DFT results

According to r2SCAN, trigonal Co2NiRu3 in No. 164 (remark: doubtful) has a volume of 12 Å³ per atom. At the PBEsol level, cubic Ir3Pb in No. 221 (remark: without LO-TO splitting) shows a top optical phonon of 173 cm⁻¹.